Computed values

[DFT (r2SCAN)] F diffusion along the Cu(111)/N-terminated WC-type TaN(0001) coincidence interface, 4:3 supercell match, relative rotation 30°, with the strain (-0.6% and -0.6%) applied to TaN (remark: this method missed its lab check; an idealized interface): migration barrier of the F_Cu–V_Cu complex in the [-101] direction = 0.49 eV, migration barrier of the F_Cu–V_Cu complex in the [1-21] direction = 0.49 eV